DFT results

| Crystal | Case | Method | Remark | ²⁹Si principal hyperfine coupling constant (smallest in magnitude) [MHz] | ²⁹Si A-tensor principal component of second-largest magnitude [MHz] | ²⁹Si A-tensor eigenvalue of greatest magnitude [MHz] |
|---|---|---|---|---|---|---|
| 4H-silicon carbide | F-Be pair (F$_{i}$–Be$_{Si}$), 4H polytype, charge 0, spin 1/2, on the hexagonal site of Si, about Cs symmetry, nucleus: Si with 4 C at 1.88 to 1.89 Å, 4.54 Å from the atom with the most spin | HSE06 | the isotropic part lacks core polarization | -6.42 | -6.56 | -11.6 |